r2SCAN+rVV10 predicts that a 5-atom Ti cluster on W(110) (lowest flat-lying form) has a shortest Ti-Ti distance in the cluster of 2.78 Å, a min. distance to a surface tungsten atom of 2.58 Å, a total Bader charge of the cluster of 3.35 e, a total Hirshfeld spin moment of the cluster of 1.1 μ_B and a cluster–substrate binding energy excluding the relaxation of the detached cluster (positive = bound) of 19.44 eV. r2SCAN+rVV10 predicts that Ti_6 on O-terminated TiN(111), O filling every site of the next N layer (most stable of the structures adsorbed flat) (remark: its magnetic state differs between methods; an idealized termination) has a shortest Ti-Ti distance in the cluster of 2.80 Å, a min. distance to a surface oxygen atom of 2.00 Å, a total Bader charge of the cluster of 6.01 e, a total Hirshfeld spin moment of the cluster of 7.2 μ_B and a cluster–substrate binding energy excluding the relaxation of the detached cluster (positive = bound) of 17.42 eV. r2SCAN+rVV10 gives Ti3 cluster on Al(111) (most stable of the structures adsorbed flat) (remark: its magnetic state differs between methods) a shortest Ti-Ti distance in the cluster of 2.55 Å, a min. distance to a surface aluminum atom of 2.64 Å, a total Hirshfeld spin moment of the cluster of 3.6 μ_B and a cluster–substrate binding energy excluding the relaxation of the detached cluster (positive = bound) of 7.93 eV. r2SCAN+rVV10 gives Ti_5/CH3–Si(111) (one CH3 on each top-layer Si atom) (most stable 3D or vertical isomer) (remark: may include a change of the surface itself) a shortest Ti-Ti distance in the cluster of 2.48 Å, a min. distance to a surface hydrogen atom of 2.12 Å, a total Bader charge of the cluster of 0.53 e, a total Hirshfeld spin moment of the cluster of 2.0 μ_B and a cluster–substrate binding energy excluding the relaxation of the detached cluster (positive = bound) of 1.11 eV. DFT-PBEsol gives Ti_5/β-Mo2N(001) (bare surface) (most stable 3D or vertical isomer) a shortest Ti-Ti distance in the cluster of 2.46 Å, a min. distance to a surface nitrogen atom of 1.92 Å, a total Bader charge of the cluster of 2.57 e, a total Hirshfeld spin moment of the cluster of 0.0 μ_B and a cluster–substrate binding energy excluding the relaxation of the detached cluster (positive = bound) of 15.09 eV. r2SCAN+rVV10 predicts that Ti4 cluster on Mo(110) (most stable of the structures adsorbed flat) has a shortest Ti-Ti distance in the cluster of 2.82 Å, a min. distance to a surface molybdenum atom of 2.53 Å, a total Bader charge of the cluster of 2.44 e, a total Hirshfeld spin moment of the cluster of 0.0 μ_B and a cluster–substrate binding energy excluding the relaxation of the detached cluster (positive = bound) of 15.20 eV. r2SCAN+rVV10 gives Ti_4 cluster supported on a MoS2 monolayer (most stable 3D or vertical isomer) a shortest Ti-Ti distance in the cluster of 2.64 Å, a min. distance to a surface sulfur atom of 2.28 Å, a total Bader charge of the cluster of 2.85 e, a total Hirshfeld spin moment of the cluster of 3.6 μ_B and a cluster–substrate binding energy excluding the relaxation of the detached cluster (positive = bound) of 7.21 eV.